Simulation summary

scalar-relativistic MP2 gives an isolated pair of neutral V and Nb atoms (lowest electronic state found, classical scattering by the repulsive part of the potential, by centre-of-mass energy) (remark: not checked against measurements; far from CCSD(T), as second order isn't enough) a momentum-transport cross section for collisions at 100 eV of 3.53 Å².
scalar-relativistic r2SCAN predicts that an isolated neutral He–Na atom pair (collision treated classically, repulsive wall only, lowest state found, as a function of relative translational energy) (remark: not checked against measurements) has a momentum-transport cross section for collisions at 100 eV of 0.973 Å², a momentum-transport cross section for collisions at 300 eV of 0.356 Å², a momentum-transport cross section for collisions at 1000 eV of 0.111 Å² and a momentum-transport cross section for collisions at 3000 eV of 0.0312 Å².
scalar-relativistic ωB97M-V gives an isolated neutral Li–Kr atom pair (collision treated classically, repulsive wall only, lowest state found, as a function of relative translational energy) (remark: not checked against measurements) a momentum-transport cross section for collisions at 100 eV of 2.06 Å², a momentum-transport cross section for collisions at 300 eV of 0.991 Å², a momentum-transport cross section for collisions at 1000 eV of 0.395 Å² and a momentum-transport cross section for collisions at 3000 eV of 0.143 Å².
scalar-relativistic LDA gives an isolated neutral Zr–Re atom pair (collision treated classically, repulsive wall only, lowest state found, as a function of relative translational energy) (remark: not checked against measurements) a momentum-transport cross section for collisions at 100 eV of 4.64 Å², a momentum-transport cross section for collisions at 300 eV of 3.19 Å², a momentum-transport cross section for collisions at 1000 eV of 1.89 Å² and a momentum-transport cross section for collisions at 3000 eV of 1.05 Å².
scalar-relativistic Hartree-Fock predicts that an isolated pair of neutral Sn and Re atoms (lowest electronic state found, classical scattering by the repulsive part of the potential, by centre-of-mass energy) (remark: not checked against measurements) has a momentum-transport cross section for collisions at 100 eV of 5.78 Å², a momentum-transport cross section for collisions at 300 eV of 3.67 Å², a momentum-transport cross section for collisions at 1000 eV of 2.09 Å² and a momentum-transport cross section for collisions at 3000 eV of 1.18 Å².
scalar-relativistic Hartree-Fock gives an isolated neutral He–Ta atom pair (collision treated classically, repulsive wall only, lowest state found, as a function of relative translational energy) (remark: not checked against measurements) a momentum-transport cross section for collisions at 100 eV of 1.76 Å², a momentum-transport cross section for collisions at 300 eV of 0.901 Å², a momentum-transport cross section for collisions at 1000 eV of 0.384 Å² and a momentum-transport cross section for collisions at 3000 eV of 0.155 Å².
scalar-relativistic LDA gives an isolated neutral Be–P atom pair (collision treated classically, repulsive wall only, lowest state found, as a function of relative translational energy) (remark: not checked against measurements) a momentum-transport cross section for collisions at 100 eV of 1.59 Å², a momentum-transport cross section for collisions at 300 eV of 0.766 Å², a momentum-transport cross section for collisions at 1000 eV of 0.298 Å² and a momentum-transport cross section for collisions at 3000 eV of 0.0967 Å².
scalar-relativistic ωB97M-V gives an isolated neutral S–Cd atom pair (collision treated classically, repulsive wall only, lowest state found, as a function of relative translational energy) (remark: not checked against measurements) a momentum-transport cross section for collisions at 100 eV of 3.86 Å², a momentum-transport cross section for collisions at 300 eV of 2.38 Å², a momentum-transport cross section for collisions at 1000 eV of 1.27 Å² and a momentum-transport cross section for collisions at 3000 eV of 0.614 Å².
scalar-relativistic PBE0 gives an isolated neutral Sr–Xe atom pair (collision treated classically, repulsive wall only, lowest state found, as a function of relative translational energy) (remark: not checked against measurements) a momentum-transport cross section for collisions at 100 eV of 6.20 Å², a momentum-transport cross section for collisions at 300 eV of 3.64 Å², a momentum-transport cross section for collisions at 1000 eV of 1.91 Å² and a momentum-transport cross section for collisions at 3000 eV of 1.01 Å².
scalar-relativistic CCSD(T) gives an isolated neutral Li–F atom pair (collision treated classically, repulsive wall only, lowest state found, as a function of relative translational energy) (remark: not checked against measurements; less sure, as one determinant describes the pair poorly) a momentum-transport cross section for collisions at 1000 eV of 0.135 Å² and a momentum-transport cross section for collisions at 3000 eV of 0.0403 Å².
scalar-relativistic CCSD(T) predicts that an isolated neutral Ge–Hf atom pair (collision treated classically, repulsive wall only, lowest state found, as a function of relative translational energy) (remark: not checked against measurements; less sure, as one determinant describes the pair poorly) has a momentum-transport cross section for collisions at 100 eV of 4.57 Å².
scalar-relativistic LDA predicts that an isolated neutral Al–Se atom pair (collision treated classically, repulsive wall only, lowest state found, as a function of relative translational energy) (remark: not checked against measurements) has a momentum-transport cross section for collisions at 100 eV of 3.27 Å² and a momentum-transport cross section for collisions at 300 eV of 1.87 Å².
scalar-relativistic ωB97M-V predicts that a single gas-phase pair of neutral Nb atoms (collision treated classically, repulsive wall only, lowest state found, as a function of relative translational energy) (remark: not checked against measurements) has a momentum-transport cross section for collisions at 100 eV of 4.42 Å², a momentum-transport cross section for collisions at 300 eV of 2.98 Å², a momentum-transport cross section for collisions at 1000 eV of 1.71 Å² and a momentum-transport cross section for collisions at 3000 eV of 0.891 Å².
scalar-relativistic PBE0 predicts that an isolated neutral Cu–Lu atom pair (collision treated classically, repulsive wall only, lowest state found, as a function of relative translational energy) (remark: not checked against measurements) has a momentum-transport cross section for collisions at 100 eV of 4.08 Å², a momentum-transport cross section for collisions at 300 eV of 2.65 Å², a momentum-transport cross section for collisions at 1000 eV of 1.55 Å² and a momentum-transport cross section for collisions at 3000 eV of 0.874 Å².
scalar-relativistic MP2 predicts that an isolated pair of neutral F and Se atoms (lowest electronic state found, classical scattering by the repulsive part of the potential, by centre-of-mass energy) (remark: not checked against measurements) has a momentum-transport cross section for collisions at 100 eV of 2.57 Å², a momentum-transport cross section for collisions at 300 eV of 1.58 Å², a momentum-transport cross section for collisions at 1000 eV of 0.753 Å² and a momentum-transport cross section for collisions at 3000 eV of 0.339 Å².
scalar-relativistic LDA predicts that an isolated pair of neutral P and Mn atoms (lowest electronic state found, classical scattering by the repulsive part of the potential, by centre-of-mass energy) (remark: not checked against measurements) has a momentum-transport cross section for collisions at 100 eV of 2.91 Å², a momentum-transport cross section for collisions at 300 eV of 1.78 Å², a momentum-transport cross section for collisions at 1000 eV of 0.864 Å² and a momentum-transport cross section for collisions at 3000 eV of 0.394 Å².